Simulation summary

Q: What does r2SCAN+rVV10 give for the reaction RuCpEt(CO)2 → RuC9H10O2* (in which the surface's Si-N bond parts; RuCpEt(CO)2 = dicarbonyl(cyclopentadienyl)(ethyl)ruthenium) at a full inhibitor layer of acetic acid (bound by AcOH + NH2* → C2H3O2* + NH3; 4.3 per nm²) on a-Si₃N₄ with an areal density of 4.3 per nm² for NH₂ and 4.3 per nm² for NH (supercell area of 1.16 nm²) (remark: one patch of a glass that a learned potential made; the slab has a lower form)?
A: The Bader charge of the reacting Si atom at the transition state is 3.18 e, the Bader charge of the reacting N atom at the transition state is -1.65 e, the Bader charge of the reacting C atom at the transition state is 0.96 e and the Bader charge of the reacting O atom at the transition state is -1.28 e.

Q: What does rev-vdW-DF2//r2SCAN+rVV10 give for the ligand transfer F* + TiCl4 → Cl* + TiFCl3, which hands Cl to a top Hf atom (originally bonded to 5 F and 3 O) on HfO₂(1̄11) (monoclinic, fluorinated surface, 18.3 F/nm²) (cell area 1.31 nm²) (remark: r2SCAN+rVV10 missed its lab check on barriers; a higher saddle may lie on the way; the saddle may be that of another motion; the starting site has a lower form; the surface is metastable, as it has a lower form)?
A: The activation barrier (from the adsorbed state) is 0.36 eV, the transition-state energy (relative to the separated reactants) is 0.06 eV and the reverse barrier (from the adsorbed products) is 0.08 eV.

Task: estimate the HISS result for an O vacancy in amorphous InGaZnO4 (cooled at 3 K/ps) (mean over sites, Fermi level at the conduction band minimum, against ½O2) (remark: a learned potential made the glass; not checked against measurements; some of its traps are shallow in r2SCAN, and may ionise in a larger cell).
Answer: formation energy (charge 0) 3.94 eV

Task: estimate the r2SCAN+rVV10 result for an individual S adatom on monolayer graphene.
Answer: distance to the nearest C atom (at its lowest site) 1.91 Å, height above the clean surface's outermost atom (at its lowest site) 2.18 Å, Bader charge (at its lowest site) -0.11 e and magnitude of its Hirshfeld spin moment (at its lowest site) 0.00 μB

Task: estimate the ωB97M-V//ωB97X-D3(BJ) result for the dissociative (e,2e) ionization of gas-phase GeCl₂(PH₃) to PH₃⁺ and neutral GeCl₂ (remark: not checked against measurements).
Answer: thermochemical threshold energy at 0 K 10.18 eV

Q: What does r2SCAN give for an O atom (bonded to 1 In, 1 Ga and 2 Zn; 3.28 Å from the defect) at an O vacancy (charge +2; the missing O was bonded to 1 In and 3 Zn; nearest metals Zn at 2.2 Å, In at 2.4 Å, Zn at 2.8 Å, Ga at 3.0 Å and Zn at 3.0 Å) in a-In–Ga–Zn–O with cation ratio In:Ga:Zn = 1:3:6 (remark: such values missed their lab check; a learned potential made the glass)?
A: The quadrupole coupling C_Q of ¹⁷O is 1.63 MHz and the field-gradient asymmetry η is 0.45.

Task: estimate the optB88-vdW//rev-vdW-DF2 result for the loss of one H atom from adsorbed CHNH₂ to the Cu(111) surface, leaving CHNH* and H* (remark: the same calculation in rev-vdW-DF2 missed its lab check).
Answer: activation barrier from the adsorbed reactant 1.13 eV

Q: What does r2SCAN give for an O atom (bonded to 4 Zn; 3.01 Å from the defect) at interstitial H (charge +1; as a hydroxyl; nearest metals Zn at 2.5 Å, Zn at 2.5 Å, Zn at 2.6 Å, Zn at 2.6 Å and Zn at 2.6 Å) in amorphous In-Zn-O with In:Zn = 1:3 (remark: not checked against measurements; a learned potential made the glass; includes a lasting rearrangement of the glass; without the cell's charged background, about 0.2 eV higher per unit of positive charge; with the core hole its sign may differ)?
A: The initial-state O 1s binding-energy shift (relative to its element's mean in the defect-free film) is -0.10 eV and the initial-state O 1s binding-energy shift (relative to the same atom without the defect) is 0.09 eV.

Q: What does RPBE//r2SCAN+rVV10 give for the reaction Hf* + 4 F* + 3 SiBr4(g) → Hf vacancy + HfFBr3(g) + 3 SiFBr3(g) at a top Hf atom (originally bonded to 6 F) on HfF₄(100) (cell area 1.52 nm²) (remark: r2SCAN+rVV10 missed its lab check on which materials etch)?
A: The overall reaction energy per atom removed is 0.12 eV.

Q: What does ωB97M-V/SMD//B3LYP-D4 with no outer waters give for [In(C₂H₇O₇P₂)(H₂O)₄]2+ in water (octahedral, singlet, ligand bound by 2 phosphoryl O, protonated at alcohol O and phosphoryl O ×3; ligand, in any protonation state: 1-hydroxyethane-1,1-diphosphonate)?
A: The HOMO energy is -10.580 eV, the LUMO energy (may be a diffuse state) is -0.041 eV, the continuum solvation energy is -949.0 kJ/mol and the dipole moment (about the center of mass) is 21.28 D.

Q: What does transition-state theory on r2SCAN+rVV10 give for dichlorobis(cyclopentadienyl)hafnium adsorbed on model SiOCH: methylated a-SiO₂, 2.8 Si-CH₃ nm⁻², 1.4 OH nm⁻² (supercell area of 1.45 nm²) (remark: not checked against measurements; one patch of a glass that a learned potential made; the slab may have a lower form)?
A: The Arrhenius activation energy of molecular desorption (250 °C) is 0.79 eV, the log10 of the prefactor of molecular desorption in s⁻¹ (250 °C) is 18.3, the log10 of the rate constant of molecular desorption in s⁻¹ (150 °C) is 8.9, the log10 of the rate constant of molecular desorption in s⁻¹ (250 °C) is 10.7, the log10 of the rate constant of molecular desorption in s⁻¹ (350 °C) is 11.9 and the log10 of the rate constant of molecular desorption in s⁻¹ (450 °C) is 12.8.

Q: What does r2SCAN give for the Ti_Ge defect in rutile GeO₂ (P4₂/mnm) (net spin moment: 0 μB for charge 0, 1 μB for charge -1) (remark: one charge would lose its carrier to a band)?
A: The mass-weighted displacement ΔQ between the charge states (0/-1) is 0.83 amu^½ Å and the largest displacement of an atom between the charge states (0/-1) is 0.06 Å.

Task: estimate the r2SCAN result for Znᵢ diffusion in 4H-SiC (P6₃mc) (path: the lowest for long-range travel within one plane, charge +2) (remark: not checked against measurements).
Answer: lowest principal value of the saddle's elastic dipole less the ground state's orientation average (positive if it expands the crystal) -6.1 eV, middle principal value of the saddle's elastic dipole less the ground state's orientation average (positive if it expands the crystal) -1.6 eV and highest principal value of the saddle's elastic dipole less the ground state's orientation average (positive if it expands the crystal) 12.4 eV

Q: What does harmonic transition-state theory on rev-vdW-DF2 give for the reaction Rh(MeCp)(chd)* + O* → Rh(cyclo[C(CH2)CHCHCHCH])(chd)* + OH* on Rh(211) (chd: 1,3-cyclohexadiene) (remark: this method missed its lab check on barriers; a bond is so stretched that an adsorbate may be little more than its pieces)?
A: The log10 of the backward rate constant in s⁻¹ (300 °C, per site at unit coverages) is -9.1.

Q: What does PBE0-D3(BJ)//ωB97X-D3(BJ) give for the gas-phase dissociative electron attachment e⁻ + GaH(NEtMe) → Ga(NEtMe) + H⁻ (remark: not checked against measurements)?
A: The thermochemical threshold energy at 0 K is 0.71 eV.

Q: What does harmonic transition-state theory on RPBE//rev-vdW-DF2 give for RuF₅* + AlCl₃* -> AlCl₃F* + RuF₄* on Al-terminated RuAl (100)?
A: The log10 of the forward rate constant in s⁻¹ (200 °C, per site at unit coverages) is 6.2, the log10 of the forward rate constant in s⁻¹ (300 °C, per site at unit coverages) is 7.4, the log10 of the forward rate constant in s⁻¹ (400 °C, per site at unit coverages) is 8.3 and the log10 of the backward rate constant in s⁻¹ (300 °C, per site at unit coverages) is -9.4.

Task: estimate the rev-vdW-DF2//PBE0-D3(BJ) result for the gas-phase reaction SiCl3OC(CH3)(CHC(CH3)(O)) → CH3CCC(CH3)O + SiCl3OH (remark: not checked against measurements).
Answer: reaction enthalpy at 298 K 149.9 kJ/mol

Q: What does scalar-relativistic r2SCAN give for an isolated pair of neutral F and Tc atoms (lowest electronic state found)?
A: The highest occupied orbital energy (1.1 Å apart) is -4.25 eV, the highest occupied orbital energy (1.2 Å apart) is -4.40 eV, the highest occupied orbital energy (1.3 Å apart) is -3.77 eV, the highest occupied orbital energy (1.4 Å apart) is -3.68 eV, the highest occupied orbital energy (1.5 Å apart) is -3.61 eV and the highest occupied orbital energy (1.6 Å apart) is -3.61 eV.

Task: estimate the r2SCAN result for oxygen vacancy near the a-Al₂O₃/a-InGaZnO₄ interface (0.2 Å into the amorphous InGaZnO4 from interface 1, total charge 0, reaction: the O vacancy + H2 → 2 H on its cations) (remark: one path at one site in one model; more than one step, with one saddle converged; only H's modes are counted, with one too many at the saddle; not checked against measurements).
Answer: zero-point correction to the forward barrier (with hydrogen) -0.092 eV, zero-point correction to the forward barrier (with deuterium) -0.065 eV, zero-point correction to the reverse barrier (with hydrogen) -0.103 eV, zero-point correction to the reverse barrier (with deuterium) -0.073 eV, zero-point correction to the reaction energy (with hydrogen) 0.011 eV and zero-point correction to the reaction energy (with deuterium) 0.007 eV

Q: What does r2SCAN+rVV10 give for O-deficient orthorhombic Pca2_1 HfO₂ with uncompensated vacancies on 1.56% of the O sites ((001) film, ε_biaxial = +2%, Hf₃₂O₆₃ per cell)?
A: The density is 10.269 g/cm³ and the effective polar phonon frequency is 290 cm-1.

Task: estimate the a collision-limit estimate on r2SCAN-D4//PBE0-D3(BJ) result for the gas-phase reaction Ge(SiH3)Cl3 → GeCl3 + SiH3 (remark: not checked against measurements).
Answer: log10 of an upper bound on the high-pressure rate constant in s⁻¹ (200 °C) -11.3, log10 of an upper bound on the high-pressure rate constant in s⁻¹ (300 °C) -6.1 and log10 of an upper bound on the high-pressure rate constant in s⁻¹ (400 °C) -2.5

Q: What does PBE0-D3(BJ)//ωB97X-D3(BJ) give for gaseous Al(vinyl)Cl2 (name: dichloro(vinyl)aluminium) (remark: not checked against measurements)?
A: The vertical ionization energy is 10.60 eV, the adiabatic ionization energy is 9.69 eV, the adiabatic electron affinity is 0.97 eV and the anion vertical detachment energy is 2.04 eV.

Q: What does r2SCAN+rVV10 give for pseudomorphic Mo on TiN(111) with 1 ML O in place of the next N layer (remark: this method missed its lab check on wetting; an idealized termination)?
A: The energy per atom to add monolayer 1 from the unstrained bulk metal (negative if it wets) is 2.35 eV, the energy per atom to add monolayer 2 from the unstrained bulk metal is -0.24 eV, the energy per atom to add monolayer 3 from the unstrained bulk metal is 0.75 eV, the change in surface energy from the first monolayer, against the bulk metal is 4.87 J/m² and the binding energy per atom of the first monolayer against free atoms (positive if bound) is 3.64 eV.

Task: estimate the r2SCAN result for the Nᵢ defect in β-Ga₂O₃ (total spin moment of 0 μB in the +3 charge state and 1 μB in the +2 charge state, with a metastable structure in the +3 charge state) (remark: the same atoms are lower as another defect; the host also self-traps holes; such energies were too low in their lab check).
Answer: vertical photoionization energy (hole release from charge +3) 1.89 eV

Q: What does rev-vdW-DF2 on r2SCAN+rVV10 geometries give for one H2O molecule in amorphous SiOₓ with x = 1.5 (modelled as Si44O66) (at one cell's lowest site, centred 2.79 Å from the nearest atom of the undisturbed glass, closest contact H to O 2.07 Å) (remark: not checked against measurements; the glass is a bond-switching model)?
A: The solution energy (from the free gas, negative if bound) is -0.57 eV.

Q: What does r2SCAN+rVV10//rev-vdW-DF2 give for adsorbed layer of F atoms on Si/Ti-terminated Ti₅Si₃(0001) (A = 1.44 nm²) (remark: not checked against measurements; run without spin, with rev-vdW-DF2's change with spin added; the program warned about an electronic state)?
A: The mean formation energy per adsorbate (0.7 per nm², against F2(g)) is -5.59 eV and the mean formation energy per adsorbate (2.1 per nm², against F2(g)) is -5.59 eV.

Task: estimate the rev-vdW-DF2 result for CH₂NH₂(ads) → CH₂NH(ads) + H(ads) on Al-terminated θ-phase CuAl₂(001) (remark: this method missed its lab check).
Answer: activation barrier from the adsorbed reactant 0.94 eV

Q: What does HSE06 on r2SCAN geometries give for an In atom (bonded to 6 O; 3.90 Å from the defect) at an O vacancy (charge +2; the missing O was bonded to 3 Ga; nearest metals Ga at 2.0 Å, Ga at 2.2 Å, Ga at 2.3 Å, Ga at 3.2 Å and Ga at 3.9 Å) in amorphous In-Ga-O with In:Ga = 1:5 (remark: such values missed their lab check, which had only other elements; a learned potential made the glass)?
A: The quadrupole coupling C_Q of ¹¹⁵In is 165 MHz.

Q: What does a collision-limit estimate on ωB97M-V//PBE0-D3(BJ) give for the gas-phase reaction NiCl2(OMe2) → NiCl2 + Me2O (remark: not checked against measurements)?
A: The log10 of an upper bound on the high-pressure rate constant in s⁻¹ (200 °C) is 6.8, the log10 of an upper bound on the high-pressure rate constant in s⁻¹ (300 °C) is 8.5 and the log10 of an upper bound on the high-pressure rate constant in s⁻¹ (400 °C) is 9.7.

Q: What does ωB97M-V//ωB97X-D3(BJ) give for the gas-phase dissociation SiPh⁻ → Si + Ph⁻ (remark: not checked against measurements)?
A: The dissociation energy at 0 K is 3.58 eV.

Q: What does PBE0-D3(BJ) give for the gas-phase reaction Fe(nacnac)3 → Fe(nacnac)2 + nacnac (nacnac: N,N'-dimethyl-2,4-pentanediiminato) (remark: not checked against measurements; the functionals disagree widely; a ground state's spin is unsure)?
A: The bond dissociation enthalpy at 298 K is 111.4 kJ/mol and the reaction entropy at 298 K and 1 bar is 312 J/(mol K).

Task: estimate the RPBE//r2SCAN+rVV10 result for the reaction AsH3(g) → AsH2* + H* (dissociative adsorption) at the two atoms of one dimer (bare Si and bare Si) on Cl/Si(001)-(2×1), Cl-covered everywhere but the reaction site (surface supercell of 2.36 nm²) (remark: not checked against measurements).
Answer: adsorption energy before reaction (negative if bound) -0.50 eV and reaction energy (from the separated reactants to the product) -1.91 eV